Within HSE06, cubic Mo₃Ni (Pm3̄n, #223) is found to have a density of states within about 0.4 eV of the Fermi level of 0.750 states/eV per atom.

Hf5ZrO6 (P-6) was studied in r2SCAN, where its density of states within about 0.4 eV of the Fermi level equals 0.042 states/eV per atom and its energy of mixing from ZrO and HfO in the P-62m structure equals -3.761 meV/atom.

La4Ni3O8 (I4/mmm) was studied in r²SCAN+rVV10 (remark: doubtful), where its density of states within about 0.4 eV of the Fermi level equals 0.193 states/eV per atom.

monoclinic BaMoW₂Se₃ (P2₁/m, #11) was studied in r2SCAN, where its density of states within about 0.4 eV of the Fermi level equals 0.388 states/eV per atom and its energy of mixing from BaMo3Se3 and BaW3Se3 in the P63/m structure equals -1.026 meV/atom.

Neutral Oᵢ in tetragonal La₈SiBi₅ (I4̄, #82) (28-atom cell) was studied in r2SCAN, where its density of states within about 0.4 eV of the Fermi level equals 0.775 states/eV per atom.

Neutral V_Se in hexagonal YScCSe (P6₃mc, #186) (32-atom cell) was studied in LDA, where its density of states within about 0.4 eV of the Fermi level equals 0.272 states/eV per atom.

Within rev-vdW-DF2, Ta2WSe2Te4 (P3m1) is found to have a density of states within about 0.4 eV of the Fermi level of 0.579 states/eV per atom.

Neutral Auᵢ in tetragonal Au₂Ag (I4₁/amd, #141) (24-atom cell) was studied in r²SCAN+SOC, where its density of states within about 0.4 eV of the Fermi level equals 0.274 states/eV per atom.

orthorhombic NbMo₃S₄Se₄ (Pmm2, #25) was studied in GFN1-xTB (tight binding) (remark: doubtful: it relaxed to a cell whose proportions differ from the given one's by over 8%), where its density of states within about 0.4 eV of the Fermi level equals 0.402 states/eV per atom.

tetragonal CaLa₅S₈ (I4̄, #82) was studied in mBEEF, where its density of states within about 0.4 eV of the Fermi level equals 0.588 states/eV per atom.

tetragonal YTi₂Rh₂ (I4/mmm, #139) was studied in r2SCAN, where its density of states within about 0.4 eV of the Fermi level equals 0.870 states/eV per atom.

Within HSE06, tetragonal Sc₃Au₄ (I4/mmm, #139) (remark: doubtful: the average over energy may be far from the value at the Fermi level itself, and can even change the other way) is found to have a density of states within about 0.4 eV of the Fermi level of 0.505 states/eV per atom.

orthorhombic La₂Al₄SnSi₃ (Amm2, #38) was studied in mBEEF, where its density of states within about 0.4 eV of the Fermi level equals 0.510 states/eV per atom and its energy of mixing from LaAl2Si2 and LaAl2Sn2 in the I4/mmm structure equals 19.53 meV/atom.

monoclinic HfSn₇B₄N₄ (Cm, #8) was studied in PBEsol, where its density of states within about 0.4 eV of the Fermi level equals 0.269 states/eV per atom.

orthorhombic Ni₁₀Ag₂ZnSb₃ (Pmm2, #25) (far pair) was studied in BEEF-vdW, where its density of states within about 0.4 eV of the Fermi level equals 0.721 states/eV per atom.

Within HSE12s+SOC, Zn_Ga in rhombohedral Y₂Ir₃Ga (R3̄m, #166) (1 in 4) is found to have a density of states within about 0.4 eV of the Fermi level of 0.522 states/eV per atom.